Computed values

Formula  Symmetry  System  Theory  Remark  Result
MgCd4O5  I-4  (211) surface  r²SCAN  -  surface energy 1.25 J m⁻²
Li2AuSn  F-43m  -  PBEsol  -  mass per unit volume 8.20 g/cm^3; electronic DOS g(E_F) 0.25 per eV per atom
Lu2MgSe4  Fd-3m  -  r²SCAN+rVV10  -  net magnetization 0.00 μB/atom
spinel LiCrGeO4  Imma  temperature: 300, mass of: Li, mass: 65.0  Boltzmann equation in r²SCAN, with Li's mass set to 65  without scattering by spins  Tr(κ_ph)/3 at room temperature from the phonon Boltzmann equation at the r2SCAN level, with one atomic species assigned a different mass 17.53 W m-1 K-1; phonon thermal conductivity κ_ph in the highest-κ direction at room temperature, from the Boltzmann equation with r2SCAN and a modified mass for one element 18.65 W m-1 K-1; r2SCAN BTE phonon thermal conductivity κ_ph in the direction of poorest heat conduction at room temperature, with one element assigned a different mass 16.38 W m-1 K-1; κ_lat anisotropy ratio (max/min) at room temperature from the r2SCAN phonon BTE with mass substitution on a single element 1.14; direction-averaged κ_L at room temperature without isotope scattering (r2SCAN phonon BTE, modified atomic mass for one element) 18.55 W m-1 K-1; a-axis lattice thermal conductivity κ_lat at room temperature with mass substitution on one element (r2SCAN, phonon BTE) 18.65 W m-1 K-1